{"compound": "protolytic elimination of HCl from NbCl4I + HI to form NbCl3I2 in the gas phase", "method": "ωB97X-D3(BJ)", "Nb-I bond length in the first product (bond formed by the reaction) [Å]": 2.60, "Mayer bond order between the newly bonded Nb and I atoms in the first product": 1.27, "q_Nb (Hirshfeld, product 1) [e]": 0.61, "length of the newly formed H–Cl bond in the second product [Å]": 1.28, "H-Cl Mayer BO (bond formed, product 2)": 0.99}